{"compound": "LuGa2AlO6", "space_group": "Cm", "method": "PBE", "mean distance from the Lu site to its 4 nearest neighbours [Å]": 2.187}